DFT results

- amorphous In-Ga-Zn oxide (In:Ga:Zn = 2:1:3), Zn atom (bonded to 4 O; 3.94 Å from the defect) at an O vacancy with one H 2.6 Å away (charge -1; as H on metal; the missing O was bonded to 3 In and 1 Zn; the metals nearest to the vacant site are In at 1.8 Å, Zn at 2.3 Å, In at 2.3 Å, In at 2.6 Å and Zn at 2.8 Å): HSE06 on r2SCAN geometries (remark: such values missed their lab check; a learned potential made the glass; it may ionize in a larger cell; metals trap two of the electrons, and in HSE06 such forms are almost never as stable as charge +1) ⁶⁷Zn quadrupole coupling constant (C_Q) 24.0 MHz
- (Zn, Mo) co-doped monoclinic ZrO2 (P21/c) with 6.25% Zn and 6.25% Mo on the cation sites, relaxed lattice parameters and positions (zero stress), one Zr28Zn2Mo2O64 SQS, no configurational averaging: r²SCAN (remark: not checked against measurements) ⟨ε_∞⟩ 5.07
- fluorinated monoclinic HfO2(-111) surface at a F coverage of 18.3 nm⁻², reaction Hf* + 4 F* + 2 NMe3(g) → Hf vacancy + HfF4(NMe3)2(g) at a top Hf atom (originally bonded to 6 F; already out on the surface, 6.3 Å from its lattice site), rebuilt surface, 1.31 nm² simulation cell: rev-vdW-DF2//r2SCAN+rVV10 (remark: not checked against measurements; the surface has many rebuilt forms, and lower ones may exist; the surface is metastable, as it has a lower form) ΔE_rxn per atom removed (overall reaction) 0.08 eV
- single Co adatom on Al(111) with 0.25 ML Ta substituted into the top layer: r2SCAN+rVV10 (remark: functionals disagree on its spin; the added element's arrangement is assumed) minimum adatom–Al distance at the TS of the lowest-barrier hop 2.33 Å, h_TS of the easiest hop (zero at the clean surface's outermost atom) 1.58 Å, magnitude of the Hirshfeld atomic spin population N↑ − N↓ of the adatom at the easiest hop's saddle point 1.95 μB
- monoclinic (P21/c) Hf0.5Zr0.5O2 with La on 6.25% of the cation sites, compensating vacancies on 1.56% of the O sites and uncompensated vacancies on 3.12% of the O sites, stress-free, one quasi-random Hf15Zr15La2O61 cell: HSE06 on r2SCAN+rVV10 geometries (remark: not checked against measurements) energy difference from the polar Pca2_1 phase, E − E(Pca2_1) -30.3 meV per formula unit
- (101)-oriented alpha-cristobalite SiO2 with 4.9 Q3 Si-OH surface sites per nm², band of the O-H stretch of OH bonded to Hf (the lower in wavenumber of 2 such; one mode per cell) at the reacting site after the step Hf-O-H* + Ti(OMe)4 → Hf-O-Ti(OMe)3* + MeOH (earlier: HfCl4 binds at O-H and loses Cl as HCl, then H2O replaces the grafted group's Cl with OH, releasing HCl (three times)), A_cell = 1.6 nm²: PBEsol (remark: not checked against measurements; the product may have lower forms) IR intensity per cell from the dynamic dipole normal to the surface 4.3 km/mol
- dissociation of adsorbed N2H4 to adsorbed NH2NH and H on Ir(111) with 3.1 preadsorbed acetylacetonate ligands per nm², 1.61 nm² cell, acac: acetylacetonate: rev-vdW-DF2 (remark: this method missed its lab check on clean surfaces' barriers; the layer rearranges into a lower form than its reference; the layer rearranges into a higher form than its reference, and a lower one may exist; the layer has a lower arrangement that the search missed; the barrier may be too high, as the path starts above the reactants' lowest state; the search may have missed a lower arrangement of the layer) reverse activation energy relative to the separately adsorbed products 0.54 eV
- zircon-type hafnium silicate, Pt at the Si position: r2SCAN with HSE06 band edges (remark: spin-orbit coupling matters here, and is left out; less sure for a partly filled d or f shell; an unsure finite-size correction; the host's gap may be too narrow) (2-/4-) level relative to the valence band maximum 5.02 eV, (2-/4-) level's depth below the conduction band minimum 2.23 eV